Task: estimate the BEEF-vdW on rev-vdW-DF2 geometries result for an ordered monolayer of the thiol C11H25NS (R-SH → RS* + H*, R = 11-aminoundecyl, H* on a surface anion) on bare rutile TiO2(110) (5.23 molecules per nm², 2 per cell) (remark: not checked against measurements; sensitive to the slab's thickness; not every molecule is bonded to the surface; protons moved, so the layer isn't quite the equation's product).
Answer: energy change per molecule on reaction of the gas with the uncoated surface (negative if energy is released) -1.07 eV

Task: estimate the BEEF-vdW on rev-vdW-DF2 geometries result for an ordered monolayer of the amine C8H19N (R-NH2 → RNH2*, R = octyl) on clean MgO(100) surface (4.55 molecules per nm², 2 per cell) (remark: not checked against measurements).
Answer: energy change per molecule on reaction of the gas with the uncoated surface (negative if energy is released) -0.92 eV

Task: estimate the optB88-vdW on rev-vdW-DF2 geometries result for an ordered monolayer of the amine C8H19N (R-NH2 → RNH2*, R = octyl) on bare Pt(111) (3.75 molecules per nm², 1 per cell) (remark: not checked against measurements).
Answer: energy change per molecule on reaction of the gas with the uncoated surface (negative if energy is released) -1.96 eV

Q: What does rev-vdW-DF2 give for an ordered monolayer of the alcohol C12H26O (R-OH → RO* + ½ H2, R = dodecyl) on bare TiN(100) (3.74 molecules per nm², 1 per cell) (remark: not checked against measurements)?
A: The energy change per molecule on reaction of the gas with the uncoated surface (negative if energy is released) is -2.23 eV, the area-normalized reaction energy with respect to the uncoated substrate and the vapor (negative values favorable) is -8.3 eV/nm² and the work function of the surface without the monolayer is 3.20 eV.

Q: What does optB88-vdW on rev-vdW-DF2 geometries give for an ordered monolayer of the thiol C11H22S (R-SH → RS* + H*, R = undec-10-enyl, H* on a surface anion) on bare GaN(10-10) (4.06 molecules per nm², 2 per cell) (remark: not checked against measurements)?
A: The energy change per molecule on reaction of the gas with the uncoated surface (negative if energy is released) is -3.93 eV.

Q: What does rev-vdW-DF2 give for an ordered monolayer of the thiol C10H5F17S (R-SH → RS* + H*, R = 1H,1H,2H,2H-perfluorodecyl, H* on a surface anion) on bare tetragonal SrTiO3(001), TiO2-ended (2.2 molecules per nm², 2 per cell) (remark: not checked against measurements)?
A: The energy change per molecule on reaction of the gas with the uncoated surface (negative if energy is released) is -1.75 eV and the area-normalized reaction energy with respect to the uncoated substrate and the vapor (negative values favorable) is -3.9 eV/nm².

Q: What does r2SCAN+rVV10 on rev-vdW-DF2 geometries give for an ordered monolayer of the thiol C11H22S (R-SH → RS* + ½ H2, R = undec-10-enyl) on bare Au(111) (4.58 molecules per nm², 1 per cell) (remark: not checked against measurements; without the metal adatoms that real thiolates bind; without the herringbone reconstruction)?
A: The energy change per molecule on reaction of the gas with the uncoated surface (negative if energy is released) is -1.46 eV.

Task: estimate the BEEF-vdW on rev-vdW-DF2 geometries result for an ordered monolayer of the amine C10H6F17N (R-NH2 → RNH2*, R = 1H,1H,2H,2H-perfluorodecyl) on clean nickel (111) surface (2.4 molecules per nm², 1 per cell) (remark: not checked against measurements).
Answer: energy change per molecule on reaction of the gas with the uncoated surface (negative if energy is released) -1.57 eV and work function of the surface without the monolayer 5.27 eV

Q: What does rev-vdW-DF2 give for an ordered monolayer of the thiol C11H25NS (R-SH → RS* + H*, R = 11-aminoundecyl, H* on a surface anion) on bare wurtzite ZnO(10-10) (2.98 molecules per nm², 1 per cell) (remark: not checked against measurements)?
A: The energy change per molecule on reaction of the gas with the uncoated surface (negative if energy is released) is -2.83 eV and the area-normalized reaction energy with respect to the uncoated substrate and the vapor (negative values favorable) is -8.4 eV/nm².

Q: What does BEEF-vdW on rev-vdW-DF2 geometries give for an ordered monolayer of the alcohol C4H10O (R-OH → RO* + ½ H2, R = butyl) on clean iridium (111) surface (5.24 molecules per nm², 1 per cell) (remark: not checked against measurements; a thicker slab probably binds a little more strongly)?
A: The energy change per molecule on reaction of the gas with the uncoated surface (negative if energy is released) is 0.10 eV.

Task: estimate the r2SCAN+rVV10 on rev-vdW-DF2 geometries result for an ordered monolayer of the phosphonic acid C6H7O3P (R-PO(OH)2 → RPO3H* + ½ H2, R = phenyl) on clean NiAl(110) surface (3.46 molecules per nm², 2 per cell) (remark: not checked against measurements).
Answer: energy change per molecule on reaction of the gas with the uncoated surface (negative if energy is released) -2.62 eV and work function of the surface without the monolayer 4.88 eV

Q: What does BEEF-vdW on rev-vdW-DF2 geometries give for an ordered monolayer of the alkyne C14H26 (Ge-H* + R-C≡CH → Ge-CH=CHR*, R = dodecyl) on H-terminated Ge(111) (one H per surface Ge atom) (4.81 molecules per nm², 2 per cell) (remark: not checked against measurements)?
A: The energy change per molecule on reaction of the gas with the uncoated surface (negative if energy is released) is -2.49 eV.

Task: estimate the optB88-vdW on rev-vdW-DF2 geometries result for an ordered monolayer of the carboxylic acid C9H18O2 (R-COOH → RCOO* + ½ H2, R = octyl) on bare Pd(111) (4.36 molecules per nm², 2 per cell) (remark: not checked against measurements; r2SCAN+rVV10's magnetism here may be an artefact).
Answer: energy change per molecule on reaction of the gas with the uncoated surface (negative if energy is released) -1.25 eV

Q: What does BEEF-vdW on rev-vdW-DF2 geometries give for an ordered monolayer of the amine C12H27N (R-NH2 → RNH2*, R = dodecyl) on bare WC(0001), ending in W (4.55 molecules per nm², 1 per cell) (remark: not checked against measurements)?
A: The energy change per molecule on reaction of the gas with the uncoated surface (negative if energy is released) is -1.54 eV and the work function of the surface without the monolayer is 5.09 eV.

Q: What does r2SCAN+rVV10 on rev-vdW-DF2 geometries give for an ordered monolayer of the sulfonic acid C18H38O3S (R-SO3H → RSO3* + H*, R = octadecyl, H* on a surface anion) on bare rutile SnO2(110) (2.33 molecules per nm², 1 per cell) (remark: not checked against measurements; sensitive to the slab's thickness)?
A: The energy change per molecule on reaction of the gas with the uncoated surface (negative if energy is released) is -4.77 eV.

Q: What does optB88-vdW on rev-vdW-DF2 geometries give for an ordered monolayer of the phosphonic acid C12H11O3P (R-PO(OH)2 → RPO3H* + ½ H2, R = biphenyl-4-yl) on clean RuAl(110) surface (3.19 molecules per nm², 2 per cell) (remark: not checked against measurements; r2SCAN+rVV10's magnetism here may be an artefact)?
A: The energy change per molecule on reaction of the gas with the uncoated surface (negative if energy is released) is -2.94 eV.

Q: What does optB88-vdW on rev-vdW-DF2 geometries give for an ordered monolayer of the phosphonic acid C6H2F5O3P (R-PO(OH)2 → RPO3H* + ½ H2, R = pentafluorophenyl) on clean molybdenum (110) surface (2.86 molecules per nm², 1 per cell) (remark: not checked against measurements)?
A: The energy change per molecule on reaction of the gas with the uncoated surface (negative if energy is released) is -3.21 eV.

Task: estimate the optB88-vdW on rev-vdW-DF2 geometries result for an ordered monolayer of the carboxylic acid C3H6O2 (R-COOH → RCOO* + ½ H2, R = ethyl) on clean tantalum (110) surface (5.21 molecules per nm², 2 per cell) (remark: not checked against measurements; a carboxylate has bent over, and binds through its carbon too).
Answer: energy change per molecule on reaction of the gas with the uncoated surface (negative if energy is released) -3.36 eV

Task: estimate the optB88-vdW on rev-vdW-DF2 geometries result for an ordered monolayer of C6H6O (R-OH → RO* + H*, R = phenyl, H* on a surface anion) on bare hexagonal La2O3(0001) (4.99 molecules per nm², 2 per cell) (remark: not checked against measurements; includes a rearrangement of the surface).
Answer: energy change per molecule on reaction of the gas with the uncoated surface (negative if energy is released) -1.85 eV

Task: estimate the optB88-vdW on rev-vdW-DF2 geometries result for an ordered monolayer of the thiol C11H22S (R-SH → RS* + H*, R = undec-10-enyl, H* on a surface anion) on bare AlN(10-10) (2.59 molecules per nm², 2 per cell) (remark: not checked against measurements).
Answer: energy change per molecule on reaction of the gas with the uncoated surface (negative if energy is released) -4.17 eV

Q: What does BEEF-vdW on rev-vdW-DF2 geometries give for an ordered monolayer of the thiol C6HF5S (R-SH → RS* + H*, R = pentafluorophenyl, H* on a surface anion) on clean monoclinic ZrO2(-111) (2.25 molecules per nm², 1 per cell) (remark: not checked against measurements)?
A: The energy change per molecule on reaction of the gas with the uncoated surface (negative if energy is released) is -1.50 eV.

Task: estimate the r2SCAN+rVV10 on rev-vdW-DF2 geometries result for an ordered monolayer of the amine C18H39N (R-NH2 → RNH2*, R = octadecyl) on clean ruthenium (0001) surface (4.54 molecules per nm², 2 per cell) (remark: not checked against measurements).
Answer: energy change per molecule on reaction of the gas with the uncoated surface (negative if energy is released) -2.61 eV and work function of the surface without the monolayer 5.16 eV

Q: What does rev-vdW-DF2 give for an ordered monolayer of the phosphonic acid C12H27O3P (R-PO(OH)2 → RPO3H* + H*, R = dodecyl, H* on a surface anion) on bare (1-102)-oriented α-Al2O3 substrate (2.74 molecules per nm², 2 per cell) (remark: not checked against measurements; protons moved, so the layer isn't quite the equation's product)?
A: The energy change per molecule on reaction of the gas with the uncoated surface (negative if energy is released) is -4.86 eV and the area-normalized reaction energy with respect to the uncoated substrate and the vapor (negative values favorable) is -13.3 eV/nm².

Q: What does rev-vdW-DF2 give for an ordered monolayer of the carboxylic acid C11H5F17O2 (R-COOH → RCOO* + H*, R = 1H,1H,2H,2H-perfluorodecyl, H* on a surface anion) on bare rutile GeO2(110) (2.8 molecules per nm², 1 per cell) (remark: not checked against measurements; sensitive to the slab's thickness)?
A: The energy change per molecule on reaction of the gas with the uncoated surface (negative if energy is released) is -2.75 eV and the area-normalized reaction energy with respect to the uncoated substrate and the vapor (negative values favorable) is -7.7 eV/nm².